Computed values

We ran transition-state theory on PBE0-D3(BJ) on the gas-phase reaction In(vinyl)Cl2 → InHCl2 + C2H2 (remark: not checked against measurements) and found that its log10(k∞/s⁻¹) at 200 °C is -15.7, its log10(k∞/s⁻¹) at 300 °C is -10.6 and its log10(k∞/s⁻¹) at 400 °C is -7.0.
When an O vacancy near the interface of amorphous Al2O3 on amorphous InGa3Zn2O8 (4.2 Å into the amorphous Al2O3 from interface 1, at a site bonded to 4 Al) is calculated with hybrid DFT (HSE06) (remark: one site in one model; a lower structure may be missing; this method missed its lab check), the disproportionation energy U_eff for 2 D^q → D^(q+1) + D^(q−1), q = +1 is -1.15 eV.
When a surface Ru atom (bonded to 6 Al and 4 Ru, and to B and Cl of the adsorbate; 0.1 Å above the adsorbate-free surface's top heavy atom; one of 2 alike) beside reacted BCl3 (split into BCl2 (on Ru) and Cl (on Al and Ru)) on bare RuAl(110) surface (coverage 1.00 per nm²) is calculated with r²SCAN ΔSCF on r²SCAN+rVV10 geometries (remark: its lab check passed, but had no case like this; other products may be lower), the ΔE_B(Ru 3d5/2) relative to the substrate line is 0.26 eV, the Ru 3d5/2 BE shift from the substrate line (initial-state part only) is 0.27 eV and the core-hole screening contribution to the Ru 3d5/2 BE shift relative to the substrate signal is -0.01 eV.
We ran HSE06 ΔSCF on r²SCAN+rVV10 geometries on a Si atom (bonded to 3 C, and to O of the surface) of intact adsorbed SiMe3Cl on InGaZnO₄ (amorphous, 6.9 surface OH per nm²) (coverage 0.86 per nm²) (remark: not checked against measurements; one small patch, and a learned potential made the glass; the surface is metastable, as it has a lower form; partly dissociated, with a bond stretched by over 18%; at best metastable, as a reacted form is lower) and found that its Si 2p3/2 binding energy minus that of Si bonded to 3 C and one Cl in Si(CH3)3Cl gas is -1.07 eV.
When the 180° domain wall on (100) in polar orthorhombic (Pca21) ZrO2 (with the tetragonal pattern reversed and the polar layers in register, at +2% biaxial strain across the polar axis) is calculated with HSE06 on r²SCAN+rVV10 geometries (remark: not checked against measurements), the calculated bandgap (of a single domain, on the supercell's k-mesh) is 5.5 eV, the calculated bandgap (with the walls, on the supercell's k-mesh) is 5.1 eV, the ΔE_v (relative to single domain) is 0.25 eV and the conduction band minimum relative to that of a single domain is -0.13 eV.
We ran ωB97X-D3(BJ) on gaseous thd⁺ (singlet, rearranged, cation of: the neutral radical of the 2,2,6,6-tetramethyl-3,5-heptanedionato ligand) and found that its zero-point vibrational energy is 7.684 eV.
We ran DFT (r2SCAN) on NaPd₃H₂ (space group Cmmm, #65) (r2SCAN structure, axes c < a < b) and found that its (ρ₀λ)_a, constant mean free path is 23.8 ×10⁻¹⁶ Ω m², its resistivity–mean free path product for transport along b, constant-λ approximation is 18.5 ×10⁻¹⁶ Ω m², its ρλ along the c axis at constant λ is 10.4 ×10⁻¹⁶ Ω m² and its ρλ product (constant mean free path, from the direction-averaged conductivity) is 15.6 ×10⁻¹⁶ Ω m².
When co-substituted orthorhombic HfO₂ (space group Pbcn, No. 60) with 3.12% Y occupancy of the cation sites and 1.56% F occupancy of the anion sites (stress-free, one quasi-random Hf31YO63F cell) is calculated with HSE06 on r²SCAN+rVV10 geometries (remark: not checked against measurements), the calculated bandgap (counting any defect levels) is 6.5 eV.
When a shorted capacitor of tetragonal (P4mm) PbTiO3 (001) between Pt(001) electrodes (17 cation planes thick, ending in PbO, at -2% biaxial strain, fcc Pt strained to fit the film, abrupt single-domain model) is calculated with TASK on r²SCAN+rVV10 geometries (remark: the same calculation in HSE06 missed its lab check), the E_C − E_F at the interface that the polarisation points away from is 1.88 eV, the E_C − E_F at the interface that the polarisation points towards is 1.05 eV, the Φ_p (P pointing away from the interface) is 0.71 eV and the Φ_p (P pointing toward the interface) is 1.54 eV.
When a surface Si atom (bonded to 4 Ni and Si, and to Si of the adsorbate; 0.2 Å above the adsorbate-free surface's top heavy atom; one of 2 alike) beside reacted SiCl2 (split into ClSi (on Ni and Si) and Cl (on Si)) on bare NiSi(010), in the setting Pnma, whose b is the shortest axis (coverage 0.89 per nm²) is calculated with RPBE ΔSCF on r²SCAN+rVV10 geometries (remark: its lab check passed, but had no case like this; the thin slab distorts; the surface is metastable, as it has a lower form; other products may be lower), the silicon 2p3/2 electron binding energy below the Fermi level after calibration against a single experimental peak is 99.09 eV and the ΔE_B(Si 2p3/2) relative to the substrate line is -0.59 eV.
We ran r²SCAN+rVV10//rev-vdW-DF2 on C₆H₆* on Ru/Si-terminated RuSi(110) (CsCl-type) (0.97 nm² cell) (remark: not checked against measurements; at best metastable in rev-vdW-DF2; a forced packing, past saturation) and found that its average adsorption energy per adsorbate at a coverage of 3.1 nm⁻² (negative if bound) is 0.14 eV and its average adsorption energy per adsorbate at a coverage of 4.1 nm⁻² (negative if bound) is 1.09 eV.
When the aqueous oxidation of the Ge-Ge bond of Ge(GeH3)(SiH3)(OH)-GeH3 (a cluster model of SiGe) by HO2⁻ (3 further explicit waters, etchant at 1 mol/L, an alternative to the lowest path found, multistep oxidation) is calculated with r²SCAN-D4/SMD//B3LYP-D4 (remark: this method missed its lab check; rough, as a constrained structure stands in for a saddle; ωB97M-V's barriers for Ge and SiGe are far above those from measured etch rates), the largest free energy barrier at 25 °C measured from the reactants or any preceding minimum is 37.8 kJ/mol.
When the N_i-O_Ir defect pair (O off-center) in Ir (iridium) (space group Fm3̄m, #225) (108-site supercell, 2.36 Å apart, sharing no host neighbours, N beside 3 Ir, O beside 3 Ir) is calculated with DFT (r2SCAN) (remark: not checked against measurements; may include binding to the vacancy beside O; the interaction reaches far, so further shells and periodic images may matter), the pair binding energy (positive when binding is favorable) is 0.812 eV.
We ran RPBE//rev-vdW-DF2 on the reaction Ti(CH3CH(CH2)O)(CH3CH(CH3)O)* → Ti(CH3CH(CH3)O)* + CH3CH(CH2)O* on Si/Ti-terminated C54-TiSi2(131) (axes a < b < c) (remark: this method puts whole depositions too far uphill) and found that its ΔE of reaction with adsorbates at infinite separation is 0.84 eV.
We ran B2GP-PLYP-D3(BJ)//ωB97X-D3(BJ) on the unimolecular decomposition of TaOF₃(g) to TaF₃(g) and O(g) (remark: not checked against measurements) and found that its bond dissociation energy (BDE) at 0 K is 8.08 eV.
When 2H-WSe2 (P63/mmc) with Ta on 2% of the W sites (3.2×10²⁰ cm⁻³) (bulk layered crystal, periodic array of neutral dopants, at the undoped r2SCAN+rVV10 lattice, no spin-orbit coupling) is calculated with r²SCAN on r²SCAN+rVV10 geometries (remark: not checked against measurements), the hole–dopant scattering potential (rms matrix element × cell volume) for states 1.16 Å⁻¹ apart and 0.22 eV from the band edge is 22 eV Å³.
We ran transition-state theory on rev-vdW-DF2//r²SCAN+rVV10 on (cyclopentadienyl)tris(dimethylamido)hafnium adsorbed on a full inhibitor layer of pivalic acid (bound by tBuCOOH + OH* → C5H9O2* + H2O; 3.3 per nm²) on a-HfO₂ with an OH site density of 6.7 sites/nm² (1.19 nm² cell, gas at 10 Pa) (remark: not checked against measurements; one patch of a glass that a learned potential made; with estimated vibrations) and found that its log10(equilibrium coverage) of the molecularly adsorbed species at 250 °C, as a fraction of sites and with reactions neglected is -10.3.
We ran PBEsol ΔSCF on r²SCAN+rVV10 geometries on a Cl atom (bonded to 3 Mo of the surface; one of 2 alike) of reacted Si2Cl6 (split into Cl4Si2 (on O) and 2 × Cl (on Mo)) on Mo(110), with half a layer of O in threefold hollows (2×1) (coverage 0.89 per nm²) (remark: not checked against measurements; other products may be lower) and found that its Cl 2p3/2 CLS vs. Si-bonded Cl in gas-phase Si₂Cl₆ (WF of the adsorbate-free surface added) is -2.31 eV.
We ran CCSD(T)//ωB97X-D3(BJ) on the gas-phase dissociative electron attachment e⁻ + OsMe2 → OsMe⁻ + CH3 (remark: not checked against measurements; a ground state's spin is unsure) and found that its thermochemical onset at 0 K is 1.52 eV.
We ran harmonic transition-state theory on r²SCAN+rVV10//rev-vdW-DF2 on *HCOOH → *COOH + *H on CO*-precovered Ru(0001), 9.8 CO* nm⁻² (1.02 nm² cell) (remark: the same calculation in rev-vdW-DF2 missed its lab check on clean surfaces' barriers; any barrier to entering the layer is left out) and found that its base-10 logarithm of the reaction probability per incident gas molecule at 300 °C, if not blocked by the layer is -0.9.
When the reaction [C4H11O3Si]H* + HfCl4 → [C4H11O3Si]HfCl3* + HCl at a full inhibitor layer of butyltrihydroxysilane (bound by Si(nBu)(OH)3 → SiC4H11O3* + ½ H2; 5.4 per nm²) on W(110) (clean surface) (1.48 nm² cell, gas at 10 Pa) is calculated with transition-state theory on rev-vdW-DF2//r²SCAN+rVV10 (remark: not checked against measurements; a product has no bond to the surface, and might desorb; from a constrained structure, not a true saddle; the separated products may be too high; with estimated vibrations), the log10 of the net rate per site in s⁻¹ at 150 °C, for this reaction in the absence of competing ones is -19.9, the log10 of the net rate per site in s⁻¹ at 250 °C, for this reaction in the absence of competing ones is -16.4 and the log10 of the net rate per site in s⁻¹ at 350 °C, for this reaction in the absence of competing ones is -13.9.
When gaseous n-C4H10 (name: butane) is calculated with binary-encounter-Bethe (BEB) theory on Hartree-Fock orbitals with an ωB97M-V threshold (remark: not checked against measurements), the electron-impact TICS at 12 eV is 0.129 Å², the electron-impact TICS at 15 eV is 1.07 Å², the electron-impact TICS at 20 eV is 3.60 Å², the electron-impact TICS at 30 eV is 7.43 Å², the electron-impact TICS at 50 eV is 10.6 Å² and the electron-impact TICS at 70 eV is 11.3 Å².
When the aqueous cleavage of the Si-H bond of SiH(GeH3)F-H (a cluster model of SiGe) by OH⁻ (3 further explicit waters, etchant at 1 mol/L, associative path) is calculated with ωB97M-V/C-PCM//B3LYP-D4 (remark: this method missed its lab check; in ωB97M-V/SMD it lies below a neighboring minimum, so is no barrier from that side), the TS3 free energy referenced to the free reactants (H transfer, 25 °C) is 16.6 kJ/mol.
We ran PBEsol + Landauer transport on an interlayer of chlorine (8 atoms/nm²) sandwiched between Si-terminated (111) surfaces of fluorite-structure NiSi₂ (listed from the bottom up, close-packed rows parallel, the two leads aligned) (remark: the same calculation in r2SCAN missed its lab check on sharp joins of pure metals; an idealized interface) and found that its RA product is 43.8 fΩ m², its mean reflection coefficient for electrons is 96.4 % and its Landauer conductance per unit cross-sectional area is 0.02201 ×10¹⁵ S/m².